crystal	symmetry	functional	result
Fe2Sr3O5Br2	I4/mmm, #139	r²SCAN	net magnetization 0.00 μB/atom
Ni2EuB2C	I4/mmm, #139	PBE	mass density 7.44 g/cc; E_compound − E_competing phases -16 meV per atom; atomization energy per atom 5.69 eV per atom; DOS at EF 0.64 per eV per atom
Fe9O10	P-1	r2SCAN+U	calculated VBM–CBM gap 1.10 eV
RuNa2O3	C2/m, #12	r2SCAN+rVV10	mass density 4.92 g/cc; E_compound − E_competing phases -15 meV per atom; atomization energy per atom 4.48 eV per atom